We ran r2SCAN+rVV10 on K4PtSn9 (I4mm) and found that its mass density is 4.56 g/cm^3, its energy relative to competing phases is 45 meV atom⁻¹ and its cohesion energy is 3.21 eV per atom.

When RbSnCl3 (P21) is calculated with r2SCAN+rVV10, the mass density is 3.46 g/cm^3 and the cohesion energy is 3.32 eV per atom.

We ran DFT-r2SCAN on Sr2PbO4 (Pbam, #55) and found that its mass density is 6.75 g/cm^3 and its cohesion energy is 4.81 eV per atom.

We ran DFT-r2SCAN on Na3SbO (P-1, #2) and found that its mass density is 3.02 g/cm^3, its energy relative to competing phases is 54 meV atom⁻¹ and its cohesion energy is 2.77 eV per atom.

We ran DFT-r2SCAN on WGe (P4/nmm) and found that its mass density is 14.00 g/cm^3, its energy relative to competing phases is 113 meV atom⁻¹, its cohesion energy is 5.81 eV per atom and its electronic density of states at the Fermi level N(E_F) is 0.16 per eV per atom.

When NaReN2 (P63/mmc, #194) is calculated with DFT-r2SCAN, the mass density is 9.43 g/cm^3, the energy relative to competing phases is 6 meV atom⁻¹ and the cohesion energy is 5.00 eV per atom.

When K5Mn2O8(O2)2 (P-1, #2) is calculated with DFT-r2SCAN, the mass density is 2.67 g/cm^3, the energy relative to competing phases is 19 meV atom⁻¹ and the cohesion energy is 3.83 eV per atom.

When Cs2Ag2TiTe4 (P42/mcm, #132) is calculated with r2SCAN+rVV10, the mass density is 5.46 g/cm^3 and the cohesion energy is 3.40 eV per atom.

We ran r2SCAN+rVV10 on Hg5Cd12GeSe6S12 (Cm, #8) and found that its mass density is 5.75 g/cm^3, its energy relative to competing phases is 55 meV atom⁻¹ and its cohesion energy is 2.69 eV per atom.

When HfPo2 (P-3m1, #164) is calculated with r2SCAN+rVV10, the mass density is 9.97 g/cm^3, the energy relative to competing phases is -126 meV atom⁻¹, the cohesion energy is 4.50 eV per atom and the electronic density of states at the Fermi level N(E_F) is 0.27 per eV per atom.

When Mg2CdS3 (C2/m, #12) is calculated with DFT-r2SCAN, the mass density is 3.85 g/cm^3, the energy relative to competing phases is 47 meV atom⁻¹ and the cohesion energy is 3.56 eV per atom.

When BiZnReO7 (P-3, #147) is calculated with r2SCAN+rVV10, the mass density is 6.66 g/cm^3, the energy relative to competing phases is 96 meV atom⁻¹ and the cohesion energy is 4.62 eV per atom.

When MoTe2O7 (Pmn21) is calculated with r2SCAN+rVV10, the mass density is 4.98 g/cm^3, the energy relative to competing phases is 40 meV atom⁻¹ and the cohesion energy is 4.57 eV per atom.

We ran r2SCAN+rVV10 on La11Ni8Sb11 (C2, #5) and found that its mass density is 7.19 g/cm^3, its energy relative to competing phases is 42 meV atom⁻¹ and its cohesion energy is 4.96 eV per atom.

We ran DFT-r2SCAN on ThHfN2 (R-3m, #166) and found that its mass density is 12.95 g/cm^3, its energy relative to competing phases is 22 meV atom⁻¹, its cohesion energy is 7.27 eV per atom and its electronic density of states at the Fermi level N(E_F) is 0.26 per eV per atom.

We ran DFT-r2SCAN on SnTa4Nb4O21 (P2/c) and found that its mass density is 6.97 g/cm^3, its energy relative to competing phases is 2 meV atom⁻¹ and its cohesion energy is 6.91 eV per atom.

When CsSc3Te5 (P21/m, #11) is calculated with r2SCAN+rVV10, the mass density is 5.09 g/cm^3, the energy relative to competing phases is 11 meV atom⁻¹ and the cohesion energy is 4.37 eV per atom.

When HfPt6Ag (P4/mmm, #123) is calculated with DFT-r2SCAN, the mass density is 19.06 g/cm^3, the energy relative to competing phases is 15 meV atom⁻¹ and the electronic density of states at the Fermi level N(E_F) is 0.97 per eV per atom.

When BaYCuSe3 (Pnma, #62) is calculated with DFT-r2SCAN, the mass density is 5.42 g/cm^3, the energy relative to competing phases is 34 meV atom⁻¹ and the cohesion energy is 4.75 eV per atom.

We ran DFT-r2SCAN on Ti4Mn3Fe3Ni2 (P-6m2, #187) and found that its mass density is 6.50 g/cm^3, its energy relative to competing phases is 48 meV atom⁻¹, its cohesion energy is 4.51 eV per atom and its electronic density of states at the Fermi level N(E_F) is 0.62 per eV per atom.

We ran r2SCAN+rVV10 on La2Se3 (Pnma, #62) and found that its mass density is 6.10 g/cm^3 and its energy relative to competing phases is -68 meV atom⁻¹. As measured, La2Se3 (cubic, I-43d) has a density of 6.15 g/cm³ (theoretical density).

We ran DFT-r2SCAN on Lu2Zn6Th2O6S7 (P3m1) and found that its mass density is 6.19 g/cm^3, its energy relative to competing phases is 72 meV atom⁻¹ and its cohesion energy is 5.18 eV per atom.

We ran r2SCAN+rVV10 on Cs3BiSe3 (P213) and found that its mass density is 4.79 g/cm^3, its energy relative to competing phases is -57 meV atom⁻¹ and its cohesion energy is 3.01 eV per atom.

When Rb3TlCu2Nb2O2Te6 (P21, #4) is calculated with DFT-r2SCAN, the mass density is 4.85 g/cm^3 and the cohesion energy is 3.83 eV per atom.

We ran r2SCAN+U on Mg2FeTa2O8 (C2/c, #15) and found that its mass density is 6.74 g/cm^3 and its energy relative to competing phases is 12 meV atom⁻¹.

We ran r2SCAN+rVV10 on Cu2Zn2Ge3I12 (P-1, #2) and found that its mass density is 5.15 g/cm^3, its energy relative to competing phases is 10 meV atom⁻¹ and its cohesion energy is 2.56 eV per atom.

When CaReO4 (Cmcm, #63) is calculated with DFT-r2SCAN, the mass density is 6.17 g/cm^3, the energy relative to competing phases is 0 meV atom⁻¹, the cohesion energy is 5.85 eV per atom and the electronic density of states at the Fermi level N(E_F) is 0.23 per eV per atom.

We ran r2SCAN+rVV10 on InGa7As8 (F-43m) and found that its mass density is 5.38 g/cm^3, its energy relative to competing phases is 15 meV atom⁻¹ and its cohesion energy is 3.44 eV per atom.

We ran DFT-r2SCAN on ThCo3 (Cmcm, #63) and found that its mass density is 10.19 g/cm^3, its energy relative to competing phases is 52 meV atom⁻¹, its cohesion energy is 5.08 eV per atom and its electronic density of states at the Fermi level N(E_F) is 0.70 per eV per atom.

We ran r2SCAN+rVV10 on GeTe2 (P63mc, #186) and found that its mass density is 6.67 g/cm^3, its energy relative to competing phases is 117 meV atom⁻¹, its cohesion energy is 2.95 eV per atom and its electronic density of states at the Fermi level N(E_F) is 0.50 per eV per atom.

When Ni3Ir (Pm-3m, #221) is calculated with DFT-r2SCAN, the mass density is 13.13 g/cm^3, the energy relative to competing phases is 51 meV atom⁻¹, the cohesion energy is 5.23 eV per atom and the electronic density of states at the Fermi level N(E_F) is 1.36 per eV per atom.

When NaGaTe2 (I-42d, #122) is calculated with r2SCAN+rVV10, the mass density is 4.39 g/cm^3, the energy relative to competing phases is 19 meV atom⁻¹ and the cohesion energy is 2.98 eV per atom.